Computed values

| Formula | Symmetry | Case | Functional | Remark | Result |
|---|---|---|---|---|---|
| GdCu4In | F-43m | Ca substituting for Gd, 1 in 4 | HSE12s | - | theoretical gap between the highest occupied and lowest unoccupied levels 0.000 eV |
| blossite (copper(II) pyrovanadate) | - | (0 1 0) slab, 5.1 Å thick | PBEsol | not the ground state; doubtful: the cell isn't fully relaxed | γ_surf 0.40 J/m² |
| CaWO4 | I41/a | Se substituting for W, 25% Se | PBEsol | - | theoretical maximum gap around the Fermi energy 4.097 eV; theoretical gap between the highest occupied and lowest unoccupied levels 4.097 eV |
| orthorhombic Ag6NiRh2Au3 | Cmmm, #65 | - | PBEsol | - | electronic density of states near the Fermi level (within about 0.4 eV) 0.889 states/eV per atom; spin polarization around the Fermi energy -20.73 %; Hill shear modulus 42.13 GPa; polycrystalline Young's modulus (Hill) 116.1 GPa; Γ-point frequency of the computational cell's topmost phonon branch 207.8 1/cm; maximum site-projected spin moment 0.424 Bohr magnetons |
| tetragonal Nb6VPd(1 0 0) surface | I4/mmm, #139 | 9.1 Å thick | SG4 | - | vacuum work function 4.31 eV |
| orthorhombic LiY | Cmmm, #65 | - | PBEsol | - | cell volume per atom 25.0 Å³/atom |
| monoclinic SnGe5Se3Te3 | Cm, #8 | - | PBEsol | - | lattice constant a 13.81 angstrom; b 4.082 angstrom; c-axis length 11.68 angstrom; crystallographic density Dx 6.178 g/cm^3; average nearest-neighbour interatomic distance 2.759 angstrom; lattice angle β of the conventional cell 115.9 ° |
| VIr8 | - | slab cut parallel to the (110) plane, film thickness ~11 Å, {100}-oriented with respect to the parent cubic axes, Rh in place of the outermost Ir | HSE06 | - | theoretical VBM–CBM gap 0.00 eV |
| triclinic La8Bi2SbAs3Te2 | P-1, #2 | - | r2SCAN | - | E_f -1.67 eV/atom |
| Hf2NbTi2C5 | R-3m | V substituting for Ti, 1 in 8 | PBEsol | - | electronic density of states near the Fermi level (within about 0.4 eV) 0.253 states/eV per atom |
| monoclinic YAgSeTe | C2/m, #12 | - | HSE06 | - | cell volume per atom 27.3 Å³/atom |
| orthorhombic Ti2TaGe6 | C222, #21 | - | HSE03 | - | electronic density of states near the Fermi level (within about 0.4 eV) 0.284 states/eV per atom |
| tetragonal SrIrNiSb2(1 0 0) surface | P4/nmm, #129 | 13.6 Å thick | r2SCAN | - | vacuum work function 3.99 eV |
| ZrTi2Se6 | - | Vac_Ti⁰ center in a sheet, 27-atom simulation cell | vdW-DF2 | doubtful | ionization energy 6.03 eV |
| tetragonal CaRuCuSi2(1 0 0) surface | I-4m2, #119 | 6.0 Å thick | PBEsol | - | γ_surf 1.59 J/m² |
| monoclinic BeZnSi2As4 | C2, #5 | - | LDA | doubtful: it includes the strain energy of another functional's geometry | E_f -0.18 eV/atom |
| orthorhombic KH2N | P2_12_12, #18 | Vac_N⁰ center, pure-element reservoirs, 32-atom supercell | LDA | doubtful: it includes the strain energy of another functional's geometry | formation enthalpy 2.92 eV |
| Ga13C2 | R-3m | - | LDA | - | electronic density of states near the Fermi level (within about 0.4 eV) 0.291 states/eV per atom |
| MgIrP | Pnma | neutral P-on-Mg antisite, 24-atom cell, from the pure elements | r2SCAN | - | formation enthalpy 2.45 eV |
| triclinic Pt5S4Se3Te3 | P1, #1 | Vac_Se⁰ center (site 1 of 3), pure-element reservoirs, 30-atom supercell | HSE06+D3(BJ) | doubtful: it includes the strain energy of another functional's geometry | formation enthalpy 2.20 eV |
| B1 plutonium monoantimonide(0 0 1) surface | - | 9.2 Å thick | PBEsol | - | electronic density of states near the Fermi level (within about 0.2 eV) 5.227 states/eV per atom; spin polarization around the Fermi energy 97.21 %; maximum site-projected spin moment 4.905 Bohr magnetons |
| hexagonal MnAl5 | P-62m, #189 | Vac_Al⁰ center (next to 10 Al and 2 Mn), 36-atom simulation cell | PBEsol | doubtful: the moment doesn't fit the electron count, so bands are partly filled on this k-mesh | total spin moment ms of the cell 2.716 Bohr magnetons; maximum site-projected spin moment 0.844 Bohr magnetons |
| cubic TiCo4Au | F-43m, #216 | Nb_Ti center, 1 out of 4 | r2SCAN | doubtful: two programs disagree under PBEsol | total spin moment ms of the cell 23.73 Bohr magnetons |
| tetragonal K2Na2SSe | P4mm, #99 | - | r2SCAN | - | lattice constant a 4.654 angstrom; c-axis length 7.561 angstrom |